Computed values

GaHg₂CuTe₄ in I-42m was studied in r2SCAN+rVV10, where its density equals 7.08 g/cm³, its energy above competing phases equals 13 meV/atom and its cohesive energy equals 2.56 eV/atom. Within PBE0, Hf₂ThO₆ in C2/m is found to have a theoretical band gap of 7.4 eV.